RbCuBr3 [Pbcn] was studied in DFT (LDA) (remark: not the ground state), where its D(E) averaged from about 0.4 eV below to about 0.4 eV above EF equals 0.565 states/eV per atom and its largest atomic spin magnetic moment equals 0.000 μB.
Within LDA (VWN), Sb substituting for Te in PtTe2 [P-3m1] (16.7% Sb) is found to have a D(E) averaged from about 0.4 eV below to about 0.4 eV above EF of 0.312 states/eV per atom.
A neutral H interstitial in NbWMo2S8 [Pmm2] (24-atom cell) was studied in rev-vdW-DF2, where its D(E) averaged from about 0.4 eV below to about 0.4 eV above EF equals 0.204 states/eV per atom.
Within DFT (LDA), ScS (scandium monosulfide) [Immm] is found to have a D(E) averaged from about 0.4 eV below to about 0.4 eV above EF of 0.513 states/eV per atom.
Within DFT-PBEsol, Sc2LaS3 [Immm] is found to have a D(E) averaged from about 0.4 eV below to about 0.4 eV above EF of 0.551 states/eV per atom, a free-carrier plasma energy averaged over all directions of 5.403 eV, a bulk resistivity × MFP, directional mean of 11.01 10⁻¹⁶ Ω m² and an excess enthalpy over a mechanical mixture of Fm-3m LaS and Fm-3m ScS of 80.64 meV atom⁻¹.
Within DFT-PBEsol, Zn(Al) in B20 AlPt [P213] (1 in 16) (remark: doubtful) is found to have a D(E) averaged from about 0.4 eV below to about 0.4 eV above EF of 0.237 states/eV per atom.
Neutral V(N) (site 1 of 2) in Hf4CN3 [I4/mmm] (32-atom cell) was studied in DFT-PBEsol, where its D(E) averaged from about 0.4 eV below to about 0.4 eV above EF equals 0.283 states/eV per atom.
Sb substituting for Se (site 2 of 4) in Pt5S2Se8 [P-3m1] (3.12% Sb) was studied in GFN1-xTB (tight binding), where its D(E) averaged from about 0.4 eV below to about 0.4 eV above EF equals 0.332 states/eV per atom.
Within DFT-PBE, ReW2MoO12 [P4mm] is found to have a D(E) averaged from about 0.4 eV below to about 0.4 eV above EF of 0.139 states/eV per atom.
ZnNi4La [P-6m2] was studied in DFT-PBE (remark: doubtful), where its D(E) averaged from about 0.4 eV below to about 0.4 eV above EF equals 0.772 states/eV per atom.
B2 MnNi was studied in DFT-PBE, where its D(E) averaged from about 0.4 eV below to about 0.4 eV above EF equals 0.729 states/eV per atom, its near-EF spin polarization equals -42.63 % and its largest atomic spin magnetic moment equals 3.431 μB.
Neutral Sn(Mg) in L12 SnMg3 (32-atom cell) was studied in DFT (r2SCAN) (remark: doubtful), where its D(E) averaged from about 0.4 eV below to about 0.4 eV above EF equals 0.373 states/eV per atom.
Within DFT-PBEsol, IrCo2Ga3 [P4/mmm] is found to have a D(E) averaged from about 0.4 eV below to about 0.4 eV above EF of 0.461 states/eV per atom, a near-EF spin polarization of 9.65 % and a largest atomic spin magnetic moment of 0.298 μB.
Within DFT (r2SCAN), Sc(Ti) (next to 4 Mo, 6 Si and 2 Ti) in MoWTi2Si4 [Pmm2] (1 in 8) is found to have a D(E) averaged from about 0.4 eV below to about 0.4 eV above EF of 0.418 states/eV per atom.
Within DFT (LDA), As substituting for Se (site 1 of 3) in TiSnSSe3 [Pm] (16.7% As) is found to have a D(E) averaged from about 0.4 eV below to about 0.4 eV above EF of 0.298 states/eV per atom.
Al substituting for C in Ge3C [P-4m2] (1 in 8) was studied in DFT-PBEsol, where its D(E) averaged from about 0.4 eV below to about 0.4 eV above EF equals 0.130 states/eV per atom.
Within PBE+D3(BJ), rocksalt indium monotelluride is found to have a D(E) averaged from about 0.4 eV below to about 0.4 eV above EF of 0.424 states/eV per atom.
Within DFT-PBEsol, InGa2SbBi2 [P3m1] is found to have a D(E) averaged from about 0.4 eV below to about 0.4 eV above EF of 0.105 states/eV per atom.
Nb3CN2 [Amm2] was studied in DFT-PBE (remark: doubtful: the average over energy may be far from the value at the Fermi level itself, and can even change the other way), where its D(E) averaged from about 0.4 eV below to about 0.4 eV above EF equals 0.262 states/eV per atom.
Within DFT-PBE, MoZr2Hf2C5 [R-3m] is found to have a D(E) averaged from about 0.4 eV below to about 0.4 eV above EF of 0.239 states/eV per atom.
A neutral N interstitial in NiCuAl [P3m1] (27-atom cell) was studied in optB88-vdW, where its D(E) averaged from about 0.4 eV below to about 0.4 eV above EF equals 0.557 states/eV per atom.
Within DFT (LDA), ScBAs2 [Cm] is found to have a D(E) averaged from about 0.4 eV below to about 0.4 eV above EF of 0.259 states/eV per atom.
Within rVV10, HfZr3Si4 [Pm] is found to have a D(E) averaged from about 0.4 eV below to about 0.4 eV above EF of 0.292 states/eV per atom.
TaTiAl6 [P-6m2] was studied in DFT-PBEsol, where its D(E) averaged from about 0.4 eV below to about 0.4 eV above EF equals 0.561 states/eV per atom.
Within DFT (r2SCAN), As(S) (site 4 of 4) in WTaS4 [P-3m1] (12.5% As) is found to have a D(E) averaged from about 0.4 eV below to about 0.4 eV above EF of 0.334 states/eV per atom.
ZrHfCN [R3m] was studied in DFT-PBEsol, where its D(E) averaged from about 0.4 eV below to about 0.4 eV above EF equals 0.237 states/eV per atom.
Within DFT-PBE, Si substituting for Al in CoAl3 [Pm-3m] (1 in 24) is found to have a D(E) averaged from about 0.4 eV below to about 0.4 eV above EF of 0.418 states/eV per atom.
HfZrC2 [P4/mmm] was studied in DFT (r2SCAN), where its D(E) averaged from about 0.4 eV below to about 0.4 eV above EF equals 0.129 states/eV per atom, its Voigt–Reuss–Hill shear modulus equals 183.1 GPa, its VRH Young's modulus equals 437.3 GPa and its excess enthalpy over a mechanical mixture of Fm-3m HfC and Fm-3m ZrC equals 4.487 meV atom⁻¹.
Within DFT (LDA), P substituting for N in delta′-Ti2N [I41/amd] (1 in 10) is found to have a D(E) averaged from about 0.4 eV below to about 0.4 eV above EF of 0.538 states/eV per atom.
Within DFT (LDA), rocksalt scandium antimonide is found to have a D(E) averaged from about 0.4 eV below to about 0.4 eV above EF of 0.216 states/eV per atom.
Within DFT-PBEsol, neutral B(i) in VTa2B6 [R-3m] (36-atom cell) is found to have a D(E) averaged from about 0.4 eV below to about 0.4 eV above EF of 0.382 states/eV per atom.
Ca(Sr) in C14 Mg2Sr [P63/mmc] (1 in 12) was studied in DFT-PBE, where its D(E) averaged from about 0.4 eV below to about 0.4 eV above EF equals 0.714 states/eV per atom.